Calculated properties

Compound & System & Method & Remark & Gibbs free energy increase at 25 °C between the two points that define the ωB97M-V barrier [kJ mol⁻¹] \\
\hline
aqueous cleavage of the Si-O bond of Si(OH)2-O in the ring Si(OH)2O(Si(OH)2O)3 (a cluster model of SiO2) by water & model with 3 extra explicit waters, reacting associatively in pure water & B3LYP-D4/C-PCM & this method missed its lab check & 104.5 \\